HSE06+SOC gives Si0.46875Ge0.53125/Si0.90625Sn0.09375 on Si0.5Ge0.5(110) a CBO (Si0.90625Sn0.09375 − Si0.46875Ge0.53125) of -0.254 eV, a VBO (Si0.46875Ge0.53125 − Si0.90625Sn0.09375) of 0.147 eV, a calculated bandgap of Si0.46875Ge0.53125 of 0.970 eV and a calculated bandgap of Si0.90625Sn0.09375 of 0.863 eV.
HSE06+SOC gives the Mg0.3125Hg0.6875S/CdSe0.4375S0.5625 heterojunction grown on InP(110) a CBO (CdSe0.4375S0.5625 − Mg0.3125Hg0.6875S) of 0.467 eV, a VBO (Mg0.3125Hg0.6875S − CdSe0.4375S0.5625) of -0.049 eV, a calculated bandgap of Mg0.3125Hg0.6875S of 1.291 eV and a calculated bandgap of CdSe0.4375S0.5625 of 1.710 eV.
HSE06+SOC predicts that Cd0.125Zn0.875O/ZnO on GaN(0001) has a CBO (ZnO − Cd0.125Zn0.875O) of 0.313 eV, a calculated bandgap of Cd0.125Zn0.875O of 2.096 eV and a calculated bandgap of ZnO of 2.459 eV.
HSE06+SOC predicts that the ZnSe/Cd0.25Zn0.75Se heterojunction grown on ZnSe(001) has a CBO (Cd0.25Zn0.75Se − ZnSe) of -0.282 eV, a VBO (ZnSe − Cd0.25Zn0.75Se) of -0.063 eV, a calculated bandgap of ZnSe of 2.323 eV and a calculated bandgap of Cd0.25Zn0.75Se of 1.978 eV.
HSE06+SOC gives the Al0.5In0.5As/Ga0.1875In0.8125P heterojunction grown on InP(001) a CBO (Ga0.1875In0.8125P − Al0.5In0.5As) of -0.161 eV, a VBO (Al0.5In0.5As − Ga0.1875In0.8125P) of 0.100 eV, a calculated bandgap of Al0.5In0.5As of 1.429 eV and a calculated bandgap of Ga0.1875In0.8125P of 1.368 eV.
HSE06+SOC predicts that the Al0.375In0.625As/Ga0.3125In0.6875As heterojunction grown on InP(001) has a CBO (Ga0.3125In0.6875As − Al0.375In0.625As) of -0.461 eV, a VBO (Al0.375In0.625As − Ga0.3125In0.6875As) of -0.210 eV, a calculated bandgap of Al0.375In0.625As of 1.149 eV and a calculated bandgap of Ga0.3125In0.6875As of 0.477 eV.
HSE06+SOC predicts that the Al0.375Ga0.625As0.375Sb0.625/Al0.0625Ga0.9375As0.25Sb0.75 heterojunction grown on InP(001) has a CBO (Al0.0625Ga0.9375As0.25Sb0.75 − Al0.375Ga0.625As0.375Sb0.625) of -0.199 eV, a VBO (Al0.375Ga0.625As0.375Sb0.625 − Al0.0625Ga0.9375As0.25Sb0.75) of -0.265 eV, a calculated bandgap of Al0.375Ga0.625As0.375Sb0.625 of 1.163 eV and a calculated bandgap of Al0.0625Ga0.9375As0.25Sb0.75 of 0.699 eV.
a dielectric-dependent hybrid+SOC predicts that the Ba0.5Sr0.5Hf0.25Sn0.75O3/SrTi0.25Sn0.75O3 heterojunction grown on SrTi0.25Sn0.75O3(001) (remark: this method failed a lab check: barrier for electrons) has a CBO (SrTi0.25Sn0.75O3 − Ba0.5Sr0.5Hf0.25Sn0.75O3) of 0.168 eV.